Within PET-OMAD-S (machine-learned potential), VInMg2O6 (space group Cc, monoclinic) is found to have a volume of 12 Å^3/atom.